Yb2Co3Ga9 [Cmcm]
functional: DFT-r2SCAN
plasma frequency: 2.59 eV
rms Fermi velocity: 2.48 ×10⁵ m/s
resistivity times mean free path: 19.8 ×10⁻¹⁶ Ω m²
lowest plasma frequency: 1.86 eV
highest plasma frequency: 2.99 eV
resistivity times mean free path along best axis: 15.7 ×10⁻¹⁶ Ω m²

Sc2KF7 [Cmmm, orthorhombic]
functional: DFT-HSE06
calculated band gap: 8.34 eV

ordered Sr2CuW0.4Mo0.6O6 [P-1, triclinic]
functional: r2SCAN+U
energy above hull: 27 meV/atom
density: 6.25 g/cm³

CrGaMgS4 [Imma, orthorhombic]
functional: DFT-r2SCAN
shear modulus: 35.8 GPa
Young's modulus: 94.2 GPa
Poisson ratio: 0.32
density: 3.39 g/cm³
hydrostatic bulk modulus: 84.9 GPa
universal anisotropy index: 1.2

NbNiRuZn [I-4m2]
functional: DFT-r2SCAN
mean Bader basin volume (Nb): 12.9 Å³
mean Bader basin volume (Ni): 12.9 Å³
mean Bader basin volume (Ru): 17.5 Å³
mean Bader basin volume (Zn): 11.8 Å³

RhPt2Cu [R-3m]
functional: DFT-r2SCAN
formation energy: -0.07 eV/atom

InKGe2Cl8 [P-1, triclinic]
functional: r2SCAN+rVV10
band centre from the valence band top (filled shells, Ge 4s): -5.04 eV
electrons per atom (filled shells, Ge 4p): 1.6
electrons per atom (filled shells, Cl 3p): 5.4
band centre from the valence band top (filled shells, Cl 3p): -1.90 eV

Pt2Mn [I41/amd, tetragonal]
functional: DFT-r2SCAN
electrons per atom (filled shells, Mn 3d): 5.5
band centre from the Fermi level (filled shells, Mn 3d): -3.18 eV
electrons per atom (filled shells, Pt 5d): 9.0
band centre from the Fermi level (filled shells, Pt 5d): -3.48 eV

CrTiAs [Pnma, orthorhombic]
functional: DFT-r2SCAN
states at the Fermi level per eV per atom of its element (Ti 3d): 0.37
states at the Fermi level per eV per atom of its element (Cr 3d): 0.26
states at the Fermi level per eV per atom of its element (As 4s): 0.005
states at the Fermi level per eV per atom of its element (As 4p): 0.032

MgZr2Nb [P4/mmm]
functional: DFT-r2SCAN
wavelength (dip in reflectance): 640 nm
reflectance (dip in reflectance): 48 %

OsAsSe [P21/c, monoclinic]
functional: DFT-r2SCAN
formation energy: -0.30 eV/atom

Y5P4Se [C2/m, monoclinic]
functional: DFT-r2SCAN
unscreened plasma energy of free electrons: 3.61 eV
least unscreened plasma energy over polarisations: 3.48 eV
lowest plasmon: 1.14 eV
width of clear window above plasmon: 0.52 eV
sunlight absorbed by an opaque piece: 64 %
daylight through a 10 nm film: 47 %